compound, symmetry, system, theory, remark, result
ordered In₀.₂Al₀.₈P₀.₂Sb₀.₈, "R3m, No. 160", on the lattice of GaAl4PSb4, r²SCAN, -, minimum optical phonon frequency ω_min at the Γ point (imaginary modes negative) 30.07 1/cm
Pt4SiGe3, Pmm2, -, GGA-PBEsol, without LO-TO splitting, highest Γ-point phonon frequency 350 1/cm
ordered BaSe₀.₂S₀.₆Te₀.₂, "Cm, No. 8", -, rev-vdW-DF2, doubtful, effective mass of electrons 0.41 mₑ
PbGeS₂, "R3̄m, No. 166", -, HSE, -, calculated VBM–CBM gap 0.47 eV